Q: What does HSE06 on r²SCAN geometries give for a Zn atom (bonded to 4 O; 3.51 Å from the defect) at interstitial H (charge +1; as a hydroxyl; nearest metals Zn at 2.4 Å, Zn at 2.5 Å, In at 2.6 Å, In at 2.8 Å and Ga at 3.3 Å) in a-InGaZnO4 obtained at a quenching rate of 3 K ps⁻¹ (remark: such values missed their lab check; a learned potential made the glass)?
A: The ⁶⁷Zn NMR quadrupolar coupling parameter C_Q is -18.8 MHz.